Calculations on the neutral Zr vacancy (15-fold site) in Zr3IrN (zirconium iridium nitride) [Cmcm] (30-atom cell) with PBEsol yield a density of states within about 0.4 eV of the Fermi level of 0.689 states/eV per atom. With OFR2, we obtain for La substituting for Sc (12-fold site) in Sc3AsTe [P21/m] (1 in 18) a density of states within about 0.4 eV of the Fermi level of 0.809 states/eV per atom. Calculations on Mo4Ru5Rh3Co4 [Fmm2] with PBEsol yield a density of states within about 0.4 eV of the Fermi level of 0.878 states/eV per atom, a shear modulus (Hill average) of 172.1 GPa, a Young's modulus (Hill average) of 435.0 GPa, a highest zone-centre vibration of the computed cell of 268.6 cm⁻¹, an energy of mixing from MoRu2Co and MoRh2Co in the Pmm2 structure of -12.15 meV/atom and a Poisson's ratio (Hill average) of 0.264. With LDA, we obtain for Sc4Ir7Ge6 (scandium iridium germanide) [Im-3m] a density of states within about 0.4 eV of the Fermi level of 0.408 states/eV per atom. Calculations on intermetallic MnFe9CoPt [P4mm] with r²SCAN yield a density of states within about 0.4 eV of the Fermi level of 0.584 states/eV per atom, a spin polarisation near the Fermi level of -53.10 % and a largest spin moment on one atom of 3.336 μB. With WC, we obtain for Cr2B (chromium boride) [I4/mcm] a density of states within about 0.4 eV of the Fermi level of 0.831 states/eV per atom. Calculations on a N-on-O substitution in Ag2NiO2 (silver nickel oxide) [R-3m] (25% N) with mBEEF yield a density of states within about 0.4 eV of the Fermi level of 0.253 states/eV per atom, a spin polarisation near the Fermi level of 60.26 %, a net spin moment of the cell of 0.697 μB and a largest spin moment on one atom of 0.766 μB. Calculations on the neutral N vacancy (next to 3 Nb and 3 V) in Nb3V2N5 (niobium vanadium nitride) [P-6m2] (40-atom cell) with HSE06 yield a density of states within about 0.4 eV of the Fermi level of 0.171 states/eV per atom.